First-principles data

compound  space group  system  theory  result
PbGaPt₂Ca  P4/nmm, tetragonal  -  r2SCAN  density of states within about 0.2 eV of the Fermi level 0.479 states/eV per atom
Pd₄Ni₄PtFeMn₂  P1, triclinic  -  PET-OMat-S (machine-learned potential)  volume 13.4 Å³ per atom
MgSnSb2O8  C2/m  -  DD-PBE0  computed smallest direct gap 3.167 eV
BaBF5  Pmn21  +1.5% biaxial strain in the (001) plane  PBEsol  mean electron mass 0.58 electron masses